First-principles data

Within PET-OMAD-S (machine-learned potential), SrCaCu2As2 (P-3m1) is found to have an E_form of -0.82 eV/atom.
Ca2IrInO6 (C2/m) was studied in r2SCAN meta-GGA (remark: doubtful: it includes the strain energy of another functional's geometry), where its E_form equals -2.07 eV/atom.
Within r2SCAN meta-GGA, Sr2Cu3O5 (Immm) (remark: doubtful: it includes the strain energy of another functional's geometry) is found to have an E_form of -1.67 eV/atom.
Within r2SCAN meta-GGA, Mn2Fe3Pt3 (R3m) is found to have an E_form of -0.19 eV/atom.
Within DFT-LDA, Ta6Pd7 (R-3m) (remark: doubtful: it includes the strain energy of another functional's geometry) is found to have an E_form of -0.18 eV/atom.
CsLiZrF6 (P-31c) was studied in DFT (PBEsol), where its E_form equals -3.43 eV/atom.
Within MACE-MPA-0 (machine-learned potential), Co3Al2B2 (Cmmm) is found to have an E_form of -0.39 eV/atom.
Within MS0, Ti4MnCu3 (P4/mmm) (remark: doubtful: it includes the strain energy of another functional's geometry) is found to have an E_form of -0.22 eV/atom.
Ti4Si3Ge (P2/m) was studied in DFT (PBEsol), where its E_form equals -0.60 eV/atom.
Within MACE-MPA-0 (machine-learned potential), BaBi2 (Cmcm) is found to have an E_form of -0.64 eV/atom.
Within SevenNet-0 (machine-learned potential), YGaBr6 (Fm-3m) is found to have an E_form of -1.35 eV/atom.
Within LAK, MgZn7O8 (Cm) (remark: doubtful: it includes the strain energy of another functional's geometry) is found to have an E_form of -1.94 eV/atom.
Within r2SCAN+SOC, WSi8 (I4/mmm) (remark: doubtful: it includes the strain energy of another functional's geometry) is found to have an E_form of 0.53 eV/atom.
C18H8N4Se2 (C2/m) was studied in rVV10, where its E_form equals 0.08 eV/atom.
Ag4Pt (R-3m) was studied in MACE-MPA-0 (machine-learned potential), where its E_form equals -0.01 eV/atom.
MnCr2PbSe6 (R3) was studied in HSE06 hybrid DFT (remark: doubtful: it includes the strain energy of another functional's geometry), where its E_form equals -0.58 eV/atom.
Within rVV10, WHfTe4 (Cm) is found to have an E_form of -0.23 eV/atom.
CoPtNi6 (P-6m2) was studied in HSE06 hybrid DFT (remark: doubtful: the cell isn't fully relaxed), where its E_form equals -0.10 eV/atom.
Tl3SeO4F (I4/mcm) was studied in DFT (PBEsol), where its E_form equals -1.01 eV/atom.
PdTe (Fm-3m) was studied in r2SCAN meta-GGA, where its E_form equals -0.29 eV/atom. Experiment gives PdTe (kotulskite, P63/mmc) a formation enthalpy of -37.7 kJ/mol (298.15 K).
Within DFT (PBEsol), SnCd6Se5Te2 (R3m) is found to have an E_form of -0.43 eV/atom.
Within OFR2, La2Co2Ge (R-3m) (remark: doubtful: it includes the strain energy of another functional's geometry) is found to have an E_form of -0.31 eV/atom.
HfMo3Se2Te6 (P3m1) was studied in rev-vdW-DF2, where its E_form equals -0.45 eV/atom.
Within r2SCAN meta-GGA, InGa2AlAs4 (P-42m) is found to have an E_form of -0.47 eV/atom.